Simulation summary

Q: What does PBEsol give for CsO2Cl in C2/c (remark: doubtful)?
A: The conduction-band effective mass is 2.43 m_e.